Computed values

MgMnZnN₃ (Cc) by PET-OMat-S (machine-learned potential) -> ΔH_f -0.4 eV/atom
TaWS₃Se (P3m1) by PBE+D3(BJ) -> ΔH_f -0.9 eV/atom
In4GaSb3N2 (Imm2) by PET-MAD-S 1.6 (machine-learned potential) -> ΔH_f 0.0 eV/atom
MnFeCo2 (P4/mmm) by PBEsol -> ΔH_f 0.0 eV/atom
Ga₆InAlN₈ (P-42m) by LDA (remark: doubtful: it includes the strain energy of another functional's geometry) -> ΔH_f -0.8 eV/atom
HfTaCN (P3m1), ordered, space group P3m1, 62% unlike pairs by PBEsol -> ΔH_f -0.9 eV/atom
Ta₂V₃Si₃C (P6₃/mcm) by PBE -> ΔH_f -0.4 eV/atom
MgY₂NiCd (Cmmm) by revPBE -> ΔH_f -0.3 eV/atom
Ag₃AuCu₂Sn₂ (Pm) by PW91 -> ΔH_f 0.0 eV/atom
CoNiSi (P3m1) by MACE-MPA-0 (machine-learned potential) -> ΔH_f -0.5 eV/atom
BaPbGe₂O₆ (P4/mmm) by MACE-MPA-0 (machine-learned potential) -> ΔH_f -1.8 eV/atom
Mg₂SnGeO₄ (Cm) by PBE (remark: doubtful: it includes the strain energy of another functional's geometry) -> ΔH_f -1.6 eV/atom